Simulation summary

Compound & Symmetry & Theory & Result \\
\hline
Sc4GaGeC2 & P-6m2 & DFT (r2SCAN) & closest Sc–C contact distance 2.27 Å; closest Sc–Ge contact distance 2.98 Å; closest Sc–Ga contact distance 3.07 Å \\
Ba3SrCa5 & P63/mcm & DFT (r2SCAN) & closest Ba–Ca contact distance 3.78 Å; d$_{NN}$(Ca–Ca) 3.97 Å; d$_{NN}$(Sr–Sr) 3.97 Å \\
La$_{6}$Ru$_{3}$Te & P2$_{1}$/m, no. 11 & DFT (r2SCAN) & closest La–Ru contact distance 2.60 Å; closest La–Te contact distance 3.38 Å \\
C$_{24}$H$_{26}$N$_{4}$O$_{6}$S$_{2}$ & P$\bar{1}$, no. 2 & r2SCAN+rVV10 & closest H–N contact distance 1.02 Å; closest C–H contact distance 1.08 Å; closest C–N contact distance 1.33 Å; d$_{NN}$(C–C) 1.37 Å; closest O–S contact distance 1.46 Å \\
Y6Ge2SiSe3 & C2/m & r2SCAN+rVV10 & closest Y–Si contact distance 2.85 Å; closest Y–Ge contact distance 2.86 Å; closest Y–Se contact distance 2.97 Å \\
YScPt$_{2}$Ga$_{4}$ & Amm2, no. 38 & DFT (r2SCAN) & d$_{NN}$(Ga–Ga) 2.57 Å; closest Pt–Ga contact distance 2.58 Å; closest Sc–Pt contact distance 2.86 Å; closest Y–Pt contact distance 2.86 Å \\
Ca$_{2}$Pt$_{6}$Sb & C2/m, no. 12 & DFT (r2SCAN) & closest Pt–Sb contact distance 2.59 Å; closest Ca–Pt contact distance 2.99 Å \\
FrBiSe2 & R-3m & r2SCAN+rVV10 & closest Bi–Se contact distance 2.97 Å; closest Fr–Se contact distance 3.63 Å \\
PbBeSi$_{2}$O$_{6}$ & C2/c, no. 15 & DFT (r2SCAN) & closest Si–O contact distance 1.61 Å; closest Be–O contact distance 1.62 Å; closest Pb–O contact distance 2.34 Å \\
Ba2Cu6P3 & P-62m & DFT (r2SCAN) & closest Cu–P contact distance 2.27 Å; closest Ba–Cu contact distance 3.33 Å \\
Sr$_{2}$ZnSn$_{3}$ & Pmm2, no. 25 & DFT (r2SCAN) & closest Zn–Sn contact distance 2.59 Å; d$_{NN}$(Sn–Sn) 2.83 Å; closest Sr–Sn contact distance 3.51 Å; closest Sr–Zn contact distance 3.57 Å \\
LaYAg & Cmcm, no. 63 & DFT (r2SCAN) & closest Y–Ag contact distance 3.01 Å; closest La–Ag contact distance 3.34 Å \\
BaNiFeF$_{7}$ & Cc, no. 9 & r2SCAN+U & closest Fe–F contact distance 1.88 Å; closest Ni–F contact distance 1.93 Å; closest Ba–F contact distance 2.61 Å \\
Ag2ZnAl & Pmm2 & DFT (r2SCAN) & closest Ag–Zn contact distance 2.72 Å; closest Ag–Al contact distance 2.73 Å \\
CsPuMo$_{2}$O$_{8}$ & P$\bar{3}$m1, no. 164 & DFT (r2SCAN) & closest Mo–O contact distance 1.72 Å; closest Pu–O contact distance 2.32 Å; closest Cs–O contact distance 3.25 Å \\
NaBaCeCl$_{6}$ & P$\bar{3}$1c, no. 163 & r2SCAN+U & closest Ce–Cl contact distance 2.77 Å; closest Na–Cl contact distance 2.80 Å; closest Ba–Cl contact distance 3.09 Å \\
SrNiPdGa$_{5}$ & Imm2, no. 44 & DFT (r2SCAN) & closest Ni–Ga contact distance 2.26 Å; closest Pd–Ga contact distance 2.40 Å; closest Sr–Ga contact distance 3.31 Å \\
PdCu6Ge & P-6m2 & DFT (r2SCAN) & d$_{NN}$(Cu–Cu) 2.54 Å; closest Cu–Ge contact distance 2.60 Å; closest Pd–Cu contact distance 2.60 Å \\
Pd$_{2}$Cu$_{2}$Zn$_{7}$ & Imm2, no. 44 & DFT (r2SCAN) & closest Cu–Zn contact distance 2.48 Å; closest Pd–Zn contact distance 2.53 Å \\
Ni4Ta2O9 & P-3c1 & r2SCAN+U & closest Ta–O contact distance 1.90 Å; closest Ni–O contact distance 2.03 Å \\
HfTi$_{3}$C$_{2}$S$_{2}$ & P3m1, no. 156 & DFT (r2SCAN) & closest Ti–C contact distance 2.17 Å; closest Hf–C contact distance 2.25 Å; closest Ti–S contact distance 2.52 Å \\
La$_{4}$Bi$_{2}$AsSe & P2/m, no. 10 & r2SCAN+rVV10 & closest La–As contact distance 3.10 Å; closest La–Se contact distance 3.14 Å; closest La–Bi contact distance 3.24 Å \\
YBe$_{3}$As$_{3}$ & R$\bar{3}$, no. 148 & DFT (r2SCAN) & closest Be–As contact distance 2.29 Å; closest Y–As contact distance 2.86 Å \\
TlTc(SO4)2 & R-3 & DFT (r2SCAN) & closest S–O contact distance 1.45 Å; closest Tc–O contact distance 2.07 Å; closest Tl–O contact distance 2.96 Å \\
CaRuF$_{6}$ & C2/m, no. 12 & r2SCAN+rVV10 & closest Ru–F contact distance 1.88 Å; closest Ca–F contact distance 2.25 Å \\
Rb2PdCrS4 & Fddd & r2SCAN+rVV10 & closest Cr–S contact distance 2.13 Å; closest Pd–S contact distance 2.37 Å; closest Rb–S contact distance 3.27 Å \\
V5W6Mo & Immm & DFT (r2SCAN) & closest V–W contact distance 2.64 Å; closest W–Mo contact distance 2.68 Å \\
ordered Mg$_{0.5}$Cd$_{0.5}$Br$_{2}$ & R$\bar{3}$m, no. 166 & r2SCAN+rVV10 & closest Mg–Br contact distance 2.69 Å; closest Cd–Br contact distance 2.77 Å \\
C3H3F3LiNO3S & P21/c & r2SCAN+rVV10 & closest C–H contact distance 1.09 Å; closest C–N contact distance 1.15 Å; closest C–F contact distance 1.33 Å; closest O–S contact distance 1.45 Å; closest Li–O contact distance 1.91 Å \\
Na$_{2}$CeNpS$_{4}$ & P2/m, no. 10 & DFT (r2SCAN) & closest Np–S contact distance 2.83 Å; closest Ce–S contact distance 2.86 Å; closest Na–S contact distance 2.95 Å \\
Rb$_{4}$KAg$_{3}$F$_{12}$ & I4/mmm, no. 139 & DFT (r2SCAN) & closest Ag–F contact distance 2.02 Å; closest K–F contact distance 2.36 Å; closest Rb–F contact distance 3.14 Å \\
C$_{12}$H$_{14}$N$_{2}$NiO$_{8}$ & P$\bar{1}$, no. 2 & r2SCAN+rVV10 & closest H–O contact distance 0.98 Å; closest H–C contact distance 1.08 Å; closest C–O contact distance 1.25 Å; closest N–C contact distance 1.33 Å; d$_{NN}$(C–C) 1.38 Å; closest N–Ni contact distance 2.02 Å \\